{"compound": "near-interfacial P atom occupying one C site in a stack of SiO₂ on the polar planes of 4H-SiC", "system": "at a depth of 3.8 Å in 4H-SiC, measured from interface 1 between its Si face (0001) and SiO₂", "method": "TASK", "remark": "one site in one model; one charge is only metastable; the same calculation in HSE06 missed its lab check", "Fermi level above the 4H-SiC VBM at which charge states 0 and -1 have equal formation energy [eV]": 3.07}